Calculations on gaseous TiBr2 with PBE0-D3(BJ) yield a Ti-Br distance (centre to ligand) of 2.381 Å, an intrinsic atomic orbital charge on the central Ti of 0.99 e and a Bader charge on the central Ti of 1.36 e.